Ba2CdPoO6 (space group Fm-3m, no. 225), arsenic incorporated on the polonium sublattice, sublattice concentration 1/4 by PBEsol → substitution energy -0.78 eV
Sr2MgRhO6 (space group I4/m) by PBEsol (remark: not the ground state; doubtful) → lowest zone-center optical phonon frequency (negative if imaginary) 38.47 cm-1